Crystal	Symmetry	System	Functional	Remark	Formation energy E_f [eV]
CoRu3NbTi3	Amm2, orthorhombic	neutral Ti vacancy (V_Ti) (site 1 of 2), relative to the pure elements, supercell of 32 atoms	PBEsol	-	2.98
CuCs5O2Te	P4/mmm, tetragonal	neutral Cu vacancy (V_Cu), relative to the pure elements, supercell of 36 atoms	r2SCAN	-	2.46
Sn2Pd9Fe	P4/mmm, tetragonal	neutral antisite Fe on the Sn sublattice (Fe_Sn), relative to the pure elements, supercell of 24 atoms	mBEEF	doubtful: it includes the strain energy of another functional's geometry	1.64
ZnHf4C2Sb	P-6m2, hexagonal	neutral Hf vacancy (V_Hf) (site 2 of 2), relative to the pure elements, supercell of 32 atoms	PBEsol	-	4.83
Ni3Co3IrMo	P-4m2, tetragonal	neutral Mo vacancy (V_Mo), relative to the pure elements, supercell of 32 atoms	r²SCAN+rVV10	-	1.48
AlRh5Sc2B2	P4/mbm, tetragonal	neutral antisite Rh on the Al sublattice (Rh_Al), relative to the pure elements, supercell of 40 atoms	HSE06	doubtful: it includes the strain energy of another functional's geometry	3.60
Ga7InSe5S3	P3m1, trigonal	neutral S vacancy (V_S) (site 2 of 3), relative to the pure elements, supercell of 48 atoms	HSE06+D3(BJ)	doubtful: it includes the strain energy of another functional's geometry	2.53
CaCu7O12	Im-3	neutral C interstitial, 40-atom cell, from the pure elements	LDA	doubtful: it includes the strain energy of another functional's geometry	-1.22
SbSBr (antimony sulfide bromide)	Pnma, orthorhombic	neutral antisite Sb on the S sublattice (Sb_S), relative to the pure elements, supercell of 24 atoms	r²SCAN+D3(BJ)-ATM	doubtful: it includes the strain energy of another functional's geometry	2.13
Zn2GeSiN4	Pm, monoclinic	neutral antisite Si on the Ge sublattice (Si_Ge), relative to the pure elements, supercell of 32 atoms	OFR2	doubtful: it includes the strain energy of another functional's geometry	-2.07
PdRh2Si2	P4/mbm, tetragonal	neutral Pd vacancy (V_Pd), relative to the pure elements, supercell of 30 atoms	PET-OMAD-S (machine-learned potential)	-	1.34
Rh5AgSe8	I-4m2, tetragonal	neutral Rh vacancy (V_Rh) (6-fold site), relative to the pure elements, supercell of 28 atoms	HSE06	doubtful: it includes the strain energy of another functional's geometry	3.02
Sn3Cu8Sc	P3m1, trigonal	neutral Sn vacancy (V_Sn) (next to 12 Cu and 4 Sn), relative to the pure elements, supercell of 36 atoms	PBEsol	-	0.25
alpha-YPS	P-1, triclinic	neutral O vacancy (V_O) (site 4 of 14), relative to the pure elements, supercell of 44 atoms	mBEEF	-	6.30
CdMgSSe	Cm, monoclinic	neutral Se vacancy (V_Se) (next to 3 Cd and 1 Mg), relative to the pure elements, supercell of 36 atoms	LAK	doubtful: it includes the strain energy of another functional's geometry	2.75
Pd3Ir	I4/mmm, tetragonal	neutral antisite Pd on the Ir sublattice (Pd_Ir), 32-site supercell, μ_Ir at the Ir-rich limit	HSE06	doubtful: it includes the strain energy of another functional's geometry	-1.12